DFT results

Within r2SCAN meta-GGA, tetragonal lithium cadmium tin telluride Li$_2$CdSnTe$_4$ [I$\bar{4}$] is found to have a formation energy of -0.68 eV/atom. monoclinic strontium thorium lithium selenide Sr$_2$ThLi$_2$Se$_5$ [C2/m] was studied in r2SCAN meta-GGA, where its lowest optical phonon at the zone centre (negative if imaginary) equals 56.25 cm⁻¹, its mean electronic relative permittivity equals 5.430 and its long-wavelength refractive index (mean over directions) equals 2.330.